formula	symmetry	system	method	remark	initial-state Al 2p core-level binding-energy shift relative to the perfect crystal (single atom 2.3 Å from the defect center, lower value of the 2 inequivalent sites at that distance) [eV]	Al 2p BE(defective) − BE(pristine), initial state only, single atom, higher-valued of 2 kinds of site at 2.3 Å from the defect centre [eV]	Al 2p initial-state CLS (binding-energy scale, perfect-crystal reference) of one atom at a distance of 2.5 Å from the defect centre [eV]	Al 2p initial-state CLS (binding-energy scale, perfect-crystal reference) of one atom at a distance of 3.3 Å from the defect centre [eV]
alpha-Al2O3	R-3c	Ca on Al's site next to a vacancy of O, charge -1	r2SCAN	such values missed their lab check, which had only other elements	-0.68	-0.44	-0.62	-0.63